formula; symmetry; case; theory; mean atomic volume [Å³/atom]
orthorhombic Y₂SSe₂; Immm; (100) biaxial strain, ε = -3%; r²SCAN; 27